Computed values

| compound | space group | theory | remark | ΔE_f [eV atom⁻¹] |
|---|---|---|---|---|
| InGa3As3N | Pm | PBEsol | - | -0.21 |
| SrWO3 | Pm-3m | BEEF-vdW | - | -2.38 |
| HgMg3STe3 | Amm2 | AM05 | doubtful: it includes the strain energy of another functional's geometry | -0.68 |
| CaZrHf2O7 (calcium zirconium hafnium oxide) | C2 | r2SCAN | - | -3.59 |
| ZrNi2P2 (zirconium nickel phosphide) | I4/mmm | BEEF-vdW | - | -0.83 |
| intermetallic Ti3Zn2Ga | P-3m1 | PBEsol | - | -0.30 |
| intermetallic PdAuCoSn2 | P3m1 | r²SCAN+rVV10 | - | -0.09 |
| BaInSiF | P4/nmm | PET-MAD-S 1.6 (machine-learned potential) | - | -1.73 |